Relaxed structures from a DFT study of these cases:
- a Si vacancy with added H near the interface of pseudomorphic Si0.5Ge0.5 on Si(001)
- a Si vacancy near the interface of pseudomorphic Si0.5Ge0.5 on Si(001)

They can include metastable forms and reference structures, such as a clean host or a free molecule. Learned potentials proposed many of the starting structures, and made any amorphous part.

A periodic cell (Ge60HSi179, net moment 1 μB), relaxed in r2SCAN:
240
Lattice="12.174 0 0 0 12.174 0 0 0 33.1968" pbc="T T T"
Ge 7.917 0.6 0.697
Si 11.597 1.823 0.681
Si 3.051 3.027 0.737
Si 6.683 4.269 0.678
Ge 10.353 5.476 0.673
Ge 1.841 6.676 0.722
Si 5.473 7.968 0.696
Ge 9.125 9.166 0.707
Ge 0.636 10.317 0.705
Si 4.276 11.577 0.733
Ge 0.026 0.024 2.117
Si 3.654 1.21 2.119
Ge 7.252 2.454 2.115
Ge 10.998 3.631 2.106
Si 2.416 4.82 2.118
Ge 6.077 6.11 2.06
Ge 9.787 7.319 2.135
Si 1.23 8.501 2.13
Si 4.894 9.765 2.103
Si 8.482 10.964 2.132
Si 1.862 0.616 3.522
Si 5.444 1.794 3.524
Ge 9.126 3.045 3.528
Si 0.626 4.26 3.527
Ge 4.229 5.478 3.507
Ge 7.899 6.731 3.533
Si 11.635 7.882 3.524
Ge 3.057 9.151 3.516
Si 6.682 10.365 3.517
Ge 10.318 11.559 3.514
Ge 1.217 2.428 4.949
Si 0.018 6.065 4.896
Si 3.641 7.305 4.909
Si 7.279 8.562 4.903
Ge 10.986 9.7 4.912
Si 2.459 11.003 4.913
Si 6.074 12.172 4.907
Ge 9.718 1.212 4.995
Ge 4.855 3.62 4.95
Ge 8.49 4.873 4.971
Si 7.842 0.617 6.332
Ge 1.836 6.659 6.32
Ge 5.466 7.904 6.298
Ge 9.113 9.089 6.328
Ge 0.636 10.414 6.34
Si 4.258 11.596 6.285
Si 11.567 1.815 6.379
Si 3.028 3.055 6.372
Si 6.676 4.221 6.361
Ge 10.386 5.477 6.354
Si 7.25 2.413 7.722
Si 10.978 3.623 7.732
Ge 1.188 8.518 7.746
Ge 4.837 9.775 7.708
Ge 8.535 10.985 7.726
Si 12.168 0.034 7.787
Ge 3.644 1.213 7.752
Si 2.449 4.847 7.757
Ge 6.067 6.051 7.763
Si 9.706 7.276 7.763
Ge 9.114 3.014 9.084
Si 7.907 6.69 9.131
Si 10.364 11.545 9.142
Si 1.803 0.613 9.165
Si 5.471 1.863 9.152
Ge 0.614 4.233 9.167
Si 4.228 5.442 9.163
Ge 11.509 7.895 9.189
Ge 3.018 9.15 9.187
Ge 6.685 10.366 9.153
Si 4.819 3.636 10.545
Ge 8.497 4.865 10.526
Si 2.382 10.994 10.546
Ge 6.089 0.057 10.579
Ge 9.715 1.177 10.552
Si 1.244 2.404 10.579
Si 0.01 6.066 10.574
Ge 3.634 7.262 10.594
Ge 7.293 8.494 10.569
Si 10.894 9.749 10.556
Ge 0.558 10.362 11.944
Si 7.915 0.613 12.012
Ge 11.576 1.796 11.974
Si 3.035 3.034 11.96
Ge 6.652 4.217 11.966
Ge 10.348 5.476 11.964
Si 1.789 6.636 11.98
Si 5.47 7.88 11.973
Si 9.104 9.179 11.962
Ge 4.197 11.598 11.957
Ge 4.863 9.721 13.344
Si 3.631 1.248 13.365
Si 7.312 2.412 13.386
Ge 10.926 3.627 13.429
Si 2.406 4.831 13.354
Ge 6.04 6.077 13.418
Ge 9.669 7.338 13.369
Ge 1.171 8.485 13.357
Si 8.531 10.973 13.363
Si 12.12 12.145 13.396
Ge 1.794 0.612 14.736
Ge 5.47 1.816 14.792
Si 9.066 3.031 14.81
Si 0.613 4.26 14.758
Si 4.187 5.428 14.775
Si 7.89 6.669 14.799
Ge 11.488 7.959 14.838
Ge 3.03 9.071 14.787
Ge 6.708 10.37 14.778
Si 10.315 11.548 14.78
Ge 9.674 1.175 16.22
Ge 1.197 2.456 16.194
Si 4.847 3.663 16.176
Si 8.498 4.861 16.164
Ge 12.159 6.059 16.182
Si 3.613 7.221 16.164
Ge 7.292 8.497 16.212
Si 10.86 9.795 16.246
Ge 2.393 10.946 16.186
Si 6.067 12.159 16.219
Si 6.679 4.27 17.531
Si 5.408 7.85 17.522
Si 11.531 1.822 17.584
Si 3.062 3.046 17.571
Si 10.308 5.45 17.551
Si 1.818 6.683 17.569
Si 0.538 10.349 17.573
Si 4.237 11.567 17.554
Si 7.835 0.527 17.675
Si 9.054 9.176 17.684
Si 4.729 9.668 18.832
Si 12.152 0.004 18.935
Si 3.658 1.216 18.928
Si 7.29 2.452 18.907
Si 10.938 3.653 18.931
Si 2.437 4.866 18.928
Si 6.079 6.081 18.917
Si 9.73 7.288 18.91
Si 1.16 8.507 18.905
Si 8.393 10.927 19.188
H 5.871 9.976 19.726
Si 1.824 0.612 20.28
Si 5.493 1.83 20.282
Si 9.12 3.045 20.284
Si 0.608 4.261 20.278
Si 4.264 5.478 20.282
Si 7.91 6.711 20.268
Si 11.542 7.899 20.284
Si 2.97 9.113 20.261
Si 10.338 11.572 20.325
Si 6.231 12.165 21.538
Si 1.237 2.443 21.639
Si 4.887 3.661 21.643
Si 8.534 4.884 21.634
Si 0.021 6.09 21.641
Si 3.673 7.323 21.62
Si 7.408 8.608 21.551
Si 2.469 10.963 21.624
Si 9.771 1.245 21.665
Si 11.001 9.746 21.653
Si 5.543 7.987 22.904
Si 4.366 11.553 22.9
Si 7.945 0.624 22.995
Si 11.597 1.846 23.01
Si 3.067 3.048 22.993
Si 6.716 4.277 22.993
Si 10.366 5.488 22.995
Si 1.857 6.703 22.994
Si 9.169 9.146 22.994
Si 0.655 10.359 23.002
Si 3.71 1.2 24.303
Si 6.12 6.139 24.307
Si 4.91 9.756 24.32
Si 0.027 0.008 24.358
Si 7.329 2.452 24.356
Si 10.981 3.67 24.364
Si 2.461 4.877 24.353
Si 9.767 7.315 24.357
Si 1.249 8.528 24.357
Si 8.552 10.97 24.355
Si 1.875 0.612 25.687
Si 5.502 1.83 25.699
Si 9.156 3.054 25.719
Si 0.636 4.278 25.719
Si 4.297 5.506 25.686
Si 7.933 6.711 25.704
Si 11.594 7.925 25.718
Si 3.084 9.144 25.695
Si 6.721 10.357 25.704
Si 10.373 11.575 25.718
Si 6.109 0.007 27.066
Si 9.764 1.226 27.08
Si 1.255 2.441 27.058
Si 4.897 3.668 27.052
Si 8.539 4.881 27.072
Si 0.024 6.101 27.083
Si 3.678 7.317 27.061
Si 7.324 8.532 27.07
Si 10.979 9.749 27.08
Si 2.466 10.965 27.059
Si 7.929 0.615 28.433
Si 11.6 1.833 28.427
Si 3.073 3.061 28.422
Si 6.715 4.263 28.432
Si 10.366 5.488 28.436
Si 1.854 6.713 28.434
Si 5.498 7.915 28.428
Si 9.146 9.14 28.437
Si 0.639 10.362 28.426
Si 4.283 11.574 28.428
Si 0.032 0.01 29.793
Si 3.671 1.229 29.787
Si 7.315 2.435 29.8
Si 10.98 3.657 29.792
Si 2.459 4.882 29.792
Si 6.096 6.087 29.792
Si 9.746 7.31 29.798
Si 1.239 8.54 29.793
Si 4.885 9.742 29.784
Si 8.535 10.967 29.799
Si 11.578 7.926 31.144
Si 10.373 11.579 31.146
Si 1.855 0.616 31.165
Si 5.482 1.834 31.165
Si 9.149 3.042 31.151
Si 0.637 4.263 31.152
Si 4.276 5.485 31.169
Si 7.913 6.7 31.157
Si 3.066 9.141 31.157
Si 6.7 10.354 31.152
Si 9.777 1.225 32.518
Si 1.247 2.441 32.532
Si 4.857 3.651 32.539
Si 8.498 4.857 32.504
Si 0.018 6.096 32.487
Si 3.679 7.323 32.523
Si 7.288 8.526 32.514
Si 10.967 9.751 32.499
Si 2.484 10.965 32.529
Si 6.067 12.168 32.516

A periodic cell (Ge60HSi179, net moment 1 μB), relaxed in r2SCAN:
240
Lattice="12.174 0 0 0 12.174 0 0 0 33.1968" pbc="T T T"
Ge 7.896 0.599 0.698
Si 11.577 1.821 0.681
Si 3.031 3.025 0.734
Si 6.658 4.27 0.676
Ge 10.331 5.473 0.675
Ge 1.82 6.672 0.721
Si 5.451 7.967 0.694
Ge 9.104 9.164 0.71
Ge 0.615 10.313 0.707
Si 4.255 11.575 0.731
Ge 0.018 0.025 2.118
Si 3.646 1.212 2.117
Ge 7.242 2.458 2.114
Ge 10.989 3.631 2.107
Si 2.408 4.819 2.118
Ge 6.068 6.113 2.061
Ge 9.779 7.319 2.137
Si 1.221 8.499 2.131
Si 4.886 9.766 2.103
Si 8.474 10.966 2.133
Si 1.859 0.615 3.52
Si 5.442 1.792 3.524
Ge 9.122 3.043 3.527
Si 0.622 4.258 3.527
Ge 4.227 5.475 3.507
Ge 7.896 6.729 3.534
Si 11.632 7.88 3.526
Ge 3.053 9.148 3.515
Si 6.678 10.363 3.518
Ge 10.314 11.557 3.515
Si 6.084 0 4.907
Ge 1.226 2.429 4.95
Si 0.026 6.065 4.897
Si 3.65 7.305 4.908
Si 7.288 8.563 4.904
Ge 10.994 9.703 4.914
Si 2.469 11.005 4.91
Ge 9.727 1.214 4.998
Ge 4.867 3.619 4.951
Ge 8.5 4.873 4.972
Si 7.857 0.614 6.337
Ge 1.849 6.658 6.319
Ge 5.479 7.9 6.296
Ge 9.127 9.087 6.331
Ge 0.651 10.419 6.339
Si 4.272 11.595 6.284
Si 11.582 1.815 6.382
Si 3.043 3.054 6.371
Si 6.695 4.215 6.364
Ge 10.399 5.475 6.356
Si 7.28 2.411 7.731
Si 11.004 3.625 7.737
Ge 1.216 8.524 7.739
Ge 4.866 9.776 7.704
Ge 8.563 10.987 7.732
Si 0.021 0.039 7.792
Ge 3.671 1.215 7.75
Si 2.475 4.848 7.755
Ge 6.094 6.048 7.76
Si 9.731 7.277 7.767
Ge 9.151 3.006 9.097
Si 7.935 6.685 9.133
Si 1.838 0.618 9.167
Si 5.5 1.858 9.155
Ge 0.645 4.236 9.169
Si 4.261 5.436 9.159
Ge 11.544 7.902 9.184
Ge 3.051 9.148 9.18
Ge 6.715 10.362 9.155
Si 10.399 11.544 9.15
Si 4.854 3.634 10.548
Ge 8.533 4.862 10.53
Si 2.428 10.994 10.539
Ge 6.131 0.055 10.582
Ge 9.773 1.173 10.573
Si 1.293 2.414 10.583
Si 0.059 6.082 10.568
Ge 3.685 7.261 10.582
Ge 7.334 8.492 10.57
Si 10.94 9.75 10.563
Ge 10.396 5.492 11.945
Ge 0.618 10.359 11.943
Si 7.961 0.609 12.016
Ge 11.651 1.789 11.995
Si 3.078 3.041 11.978
Ge 6.686 4.207 11.97
Si 1.853 6.636 11.973
Si 5.514 7.877 11.973
Si 9.148 9.176 11.964
Ge 4.24 11.591 11.957
Ge 1.259 8.484 13.348
Ge 4.919 9.719 13.349
Si 3.677 1.24 13.367
Si 7.354 2.405 13.393
Ge 10.996 3.657 13.4
Si 2.467 4.852 13.375
Ge 6.083 6.072 13.417
Ge 9.716 7.336 13.372
Si 8.59 10.972 13.365
Si 0.052 12.132 13.421
Ge 1.907 0.572 14.808
Ge 5.503 1.794 14.796
Si 9.137 3.072 14.759
Si 0.669 4.268 14.762
Si 4.248 5.45 14.813
Si 7.928 6.663 14.799
Ge 11.58 7.939 14.795
Ge 3.106 9.069 14.815
Ge 6.765 10.368 14.781
Si 10.398 11.552 14.756
Ge 9.782 1.239 16.126
Ge 1.26 2.458 16.19
Si 4.885 3.646 16.171
Si 8.537 4.856 16.162
Ge 0.033 6.062 16.194
Si 3.692 7.252 16.227
Ge 7.336 8.489 16.21
Si 11.001 9.78 16.178
Si 6.122 12.145 16.235
Ge 2.576 10.906 16.308
Si 7.955 0.637 17.519
Si 6.71 4.232 17.52
Si 9.204 9.139 17.549
Si 11.591 1.84 17.564
Si 3.11 3.025 17.576
Si 10.335 5.461 17.557
Si 1.87 6.682 17.589
Si 5.495 7.889 17.627
Si 0.635 10.346 17.581
Si 4.466 11.456 17.768
Si 8.665 11.024 18.837
Si 0.057 0.024 18.914
Si 3.712 1.19 18.94
Si 7.32 2.428 18.905
Si 10.954 3.651 18.922
Si 2.456 4.842 18.936
Si 6.093 6.022 18.899
Si 9.746 7.304 18.913
Si 1.236 8.512 18.93
Si 5.09 9.582 19.238
H 7.524 10.715 19.735
Si 7.869 6.736 20.247
Si 1.863 0.616 20.284
Si 5.505 1.831 20.292
Si 9.118 3.07 20.274
Si 0.605 4.259 20.279
Si 4.263 5.472 20.293
Si 11.565 7.912 20.281
Si 3.054 9.108 20.32
Si 10.412 11.617 20.265
Si 6.998 8.633 21.375
Si 9.719 1.238 21.631
Si 1.205 2.433 21.638
Si 8.484 4.904 21.625
Si 12.14 6.08 21.639
Si 10.9 9.75 21.609
Si 2.402 10.946 21.647
Si 6.037 0.03 21.683
Si 4.86 3.65 21.651
Si 3.581 7.266 21.67
Si 8.934 9.196 22.81
Si 7.887 0.619 22.985
Si 11.54 1.842 22.996
Si 3.024 3.043 23
Si 6.676 4.277 22.997
Si 10.3 5.497 22.985
Si 1.766 6.675 23.02
Si 5.418 7.92 22.966
Si 0.553 10.349 22.99
Si 4.22 11.567 23.008
Si 6.057 6.106 24.341
Si 9.629 7.371 24.25
Si 8.475 10.955 24.32
Si 12.136 0.008 24.353
Si 3.617 1.223 24.366
Si 7.283 2.448 24.351
Si 10.923 3.671 24.352
Si 2.401 4.861 24.368
Si 1.169 8.529 24.352
Si 4.829 9.736 24.351
Si 1.786 0.62 25.719
Si 5.455 1.833 25.708
Si 9.105 3.053 25.716
Si 0.57 4.269 25.721
Si 4.231 5.49 25.707
Si 7.881 6.718 25.692
Si 11.476 7.944 25.66
Si 3.001 9.136 25.71
Si 6.659 10.352 25.701
Si 10.303 11.562 25.696
Si 12.114 6.116 27.044
Si 6.059 0.004 27.067
Si 9.706 1.217 27.068
Si 1.181 2.446 27.081
Si 4.847 3.662 27.067
Si 8.495 4.887 27.063
Si 3.615 7.313 27.068
Si 7.272 8.532 27.068
Si 10.916 9.749 27.067
Si 2.403 10.966 27.07
Si 7.882 0.613 28.432
Si 11.534 1.826 28.436
Si 3.018 3.055 28.429
Si 6.673 4.269 28.43
Si 10.317 5.488 28.432
Si 1.778 6.714 28.416
Si 5.446 7.915 28.425
Si 9.095 9.139 28.436
Si 0.578 10.355 28.426
Si 4.232 11.572 28.428
Si 12.16 0.006 29.796
Si 3.629 1.226 29.791
Si 7.278 2.438 29.797
Si 10.933 3.658 29.793
Si 2.406 4.886 29.782
Si 6.056 6.091 29.791
Si 9.706 7.311 29.796
Si 1.192 8.538 29.791
Si 4.846 9.742 29.783
Si 8.496 10.967 29.8
Si 11.54 7.922 31.146
Si 1.817 0.609 31.166
Si 5.447 1.834 31.162
Si 9.11 3.043 31.155
Si 0.597 4.257 31.15
Si 4.233 5.487 31.16
Si 7.878 6.7 31.157
Si 3.028 9.137 31.153
Si 6.664 10.353 31.151
Si 10.335 11.575 31.151
Si 9.751 1.226 32.52
Si 1.22 2.439 32.53
Si 4.828 3.656 32.533
Si 8.47 4.86 32.506
Si 12.164 6.094 32.487
Si 3.652 7.324 32.521
Si 7.264 8.528 32.515
Si 10.941 9.749 32.502
Si 2.458 10.962 32.528
Si 6.042 12.171 32.515

A periodic cell (Ge60HSi179, net moment 1 μB), relaxed in r2SCAN:
240
Lattice="12.174 0 0 0 12.174 0 0 0 33.1968" pbc="T T T"
Ge 7.91 0.605 0.695
Si 11.59 1.828 0.678
Si 3.043 3.032 0.733
Si 6.672 4.276 0.678
Ge 10.346 5.481 0.673
Ge 1.834 6.681 0.72
Si 5.465 7.974 0.695
Ge 9.12 9.172 0.707
Ge 0.631 10.323 0.702
Si 4.269 11.583 0.729
Ge 0.022 0.028 2.115
Si 3.649 1.214 2.116
Ge 7.247 2.459 2.113
Ge 10.994 3.635 2.104
Si 2.411 4.824 2.116
Ge 6.07 6.116 2.061
Ge 9.783 7.323 2.135
Si 1.226 8.505 2.128
Si 4.889 9.77 2.102
Si 8.478 10.969 2.131
Si 1.86 0.613 3.52
Si 5.442 1.792 3.522
Ge 9.124 3.042 3.526
Si 0.624 4.258 3.526
Ge 4.226 5.476 3.507
Ge 7.897 6.729 3.533
Si 11.634 7.881 3.523
Ge 3.055 9.149 3.515
Si 6.68 10.363 3.516
Ge 10.317 11.557 3.512
Ge 1.218 2.425 4.948
Ge 4.856 3.616 4.949
Si 0.019 6.063 4.895
Si 3.641 7.302 4.909
Si 7.279 8.559 4.903
Ge 10.986 9.698 4.912
Si 2.458 10.999 4.912
Si 6.074 12.169 4.905
Ge 9.719 1.209 4.994
Ge 8.492 4.87 4.97
Si 7.845 0.607 6.331
Ge 1.839 6.65 6.321
Ge 5.468 7.895 6.297
Ge 9.116 9.079 6.329
Ge 0.638 10.404 6.342
Si 4.26 11.587 6.284
Si 11.571 1.806 6.379
Si 3.031 3.046 6.37
Si 6.681 4.211 6.359
Ge 10.39 5.467 6.354
Si 7.257 2.402 7.72
Si 10.985 3.612 7.733
Ge 1.191 8.506 7.749
Ge 4.841 9.765 7.707
Ge 8.541 10.975 7.727
Si 12.172 0.024 7.788
Ge 3.648 1.202 7.75
Si 2.456 4.836 7.756
Ge 6.074 6.039 7.76
Si 9.712 7.265 7.765
Si 5.479 1.845 9.148
Ge 9.123 2.996 9.084
Si 7.915 6.673 9.132
Si 10.373 11.529 9.145
Si 1.811 0.599 9.166
Ge 0.624 4.217 9.168
Si 4.24 5.424 9.16
Ge 11.515 7.876 9.196
Ge 3.025 9.135 9.187
Ge 6.692 10.349 9.153
Si 4.83 3.615 10.541
Ge 8.507 4.845 10.525
Si 2.39 10.978 10.547
Ge 6.099 0.04 10.578
Ge 9.727 1.159 10.556
Si 1.256 2.389 10.582
Si 0.02 6.043 10.581
Ge 3.649 7.243 10.587
Ge 7.303 8.477 10.568
Si 10.904 9.731 10.56
Ge 0.571 10.342 11.948
Si 7.926 0.587 12.013
Ge 11.591 1.776 11.978
Si 3.052 3.011 11.962
Ge 6.663 4.187 11.963
Ge 10.357 5.441 11.97
Si 1.811 6.612 11.975
Si 5.482 7.858 11.972
Si 9.115 9.155 11.964
Ge 4.209 11.576 11.957
Ge 1.205 8.462 13.348
Ge 4.88 9.7 13.345
Si 3.646 1.224 13.367
Si 7.322 2.383 13.389
Ge 10.931 3.592 13.446
Si 2.426 4.809 13.356
Ge 6.051 6.046 13.409
Ge 9.684 7.307 13.365
Si 8.545 10.949 13.365
Si 12.137 12.126 13.404
Ge 1.816 0.589 14.746
Ge 5.483 1.786 14.798
Si 9.069 2.973 14.833
Si 0.631 4.234 14.754
Si 4.205 5.411 14.782
Si 7.903 6.622 14.786
Ge 11.526 7.919 14.811
Ge 3.055 9.054 14.796
Ge 6.725 10.342 14.783
Si 10.33 11.525 14.782
Ge 1.197 2.431 16.195
Si 4.855 3.635 16.175
Si 8.509 4.818 16.165
Ge 0.019 6.035 16.176
Si 3.649 7.214 16.177
Ge 7.32 8.45 16.19
Si 10.924 9.757 16.203
Ge 2.43 10.925 16.208
Si 6.081 12.128 16.23
Ge 9.654 1.107 16.267
Si 6.69 4.214 17.534
Si 10.342 5.396 17.531
Si 5.454 7.849 17.545
Si 11.532 1.785 17.586
Si 3.06 3.03 17.568
Si 1.847 6.679 17.573
Si 9.144 9.081 17.6
Si 0.566 10.331 17.573
Si 4.28 11.538 17.595
Si 7.818 0.4 17.751
Si 3.642 1.205 18.933
Si 7.282 2.385 18.928
Si 10.945 3.616 18.93
Si 2.446 4.856 18.929
Si 6.104 6.048 18.907
Si 9.79 7.229 18.877
Si 1.218 8.513 18.913
Si 4.855 9.671 18.878
Si 12.132 12.143 18.938
Si 8.395 10.647 19.187
Si 7.943 6.715 20.228
Si 1.797 0.612 20.282
Si 5.433 1.905 20.299
Si 9.107 3.041 20.279
Si 0.605 4.259 20.273
Si 4.263 5.513 20.277
Si 11.574 7.9 20.273
Si 3.046 9.159 20.264
Si 10.297 11.521 20.307
H 6.314 11.18 20.824
Si 7.446 8.748 21.309
Si 9.726 1.217 21.638
Si 1.212 2.446 21.64
Si 8.53 4.896 21.624
Si 0.027 6.094 21.635
Si 3.68 7.357 21.616
Si 2.449 10.984 21.636
Si 6.022 0.153 21.722
Si 4.853 3.718 21.657
Si 11.01 9.74 21.653
Si 5.586 8.087 22.803
Si 9.131 9.17 22.929
Si 7.911 0.657 23.019
Si 11.556 1.841 22.992
Si 3.031 3.081 23.003
Si 6.704 4.318 22.989
Si 10.36 5.501 22.984
Si 1.856 6.729 22.987
Si 0.642 10.368 23.005
Si 4.225 11.633 23.036
Si 6.125 6.219 24.254
Si 9.735 7.342 24.318
Si 4.899 9.778 24.31
Si 8.525 10.976 24.335
Si 0.003 0.022 24.355
Si 3.629 1.275 24.385
Si 7.308 2.491 24.365
Si 10.96 3.677 24.352
Si 2.441 4.911 24.355
Si 1.238 8.543 24.356
Si 1.812 0.649 25.73
Si 5.481 1.869 25.715
Si 9.137 3.08 25.721
Si 0.611 4.298 25.712
Si 4.299 5.556 25.653
Si 7.92 6.74 25.69
Si 11.563 7.949 25.694
Si 3.075 9.155 25.69
Si 6.703 10.379 25.701
Si 10.345 11.587 25.706
Si 4.888 3.718 27.043
Si 6.092 0.031 27.064
Si 9.742 1.242 27.072
Si 1.214 2.478 27.082
Si 8.522 4.91 27.066
Si 12.167 6.124 27.067
Si 3.664 7.335 27.059
Si 7.31 8.554 27.065
Si 10.959 9.766 27.071
Si 2.451 10.982 27.055
Si 7.913 0.633 28.431
Si 11.567 1.854 28.438
Si 3.059 3.093 28.413
Si 6.702 4.29 28.432
Si 10.347 5.51 28.433
Si 1.832 6.728 28.421
Si 5.485 7.933 28.425
Si 9.131 9.157 28.434
Si 0.623 10.373 28.418
Si 4.268 11.593 28.424
Si 0.019 0.024 29.788
Si 3.659 1.253 29.777
Si 7.301 2.454 29.796
Si 10.955 3.678 29.797
Si 2.441 4.903 29.788
Si 6.084 6.109 29.795
Si 9.732 7.328 29.797
Si 1.224 8.553 29.787
Si 4.873 9.759 29.78
Si 8.523 10.983 29.797
Si 0.621 4.274 31.149
Si 11.567 7.936 31.142
Si 6.689 10.366 31.15
Si 10.363 11.589 31.144
Si 1.845 0.63 31.156
Si 5.47 1.848 31.16
Si 9.13 3.057 31.155
Si 4.262 5.5 31.166
Si 7.902 6.714 31.16
Si 3.054 9.152 31.151
Si 6.058 0.007 32.512
Si 9.768 1.236 32.516
Si 1.236 2.451 32.527
Si 4.846 3.664 32.535
Si 8.485 4.87 32.508
Si 0.007 6.106 32.486
Si 3.669 7.335 32.522
Si 7.28 8.539 32.515
Si 10.959 9.761 32.497
Si 2.476 10.977 32.521
